heavily Cd-doped InAlP2 (P-4m2) with 3.12% substitution on the In sublattice (3.4×10²⁰ cm⁻³), ordered alloy, periodically repeated neutral dopants, lattice constants fixed at the undoped r2SCAN values, no SOC
functional: LAK on r2SCAN geometries
remark: not checked against measurements
Bloch spectral weight of the unfolded band at the Fermi level E_F: 63 %
projection of the band onto Cd atoms at the Fermi surface: 5.7 %
pre-doping band weight on the replaced atom at E_F: 0.5 %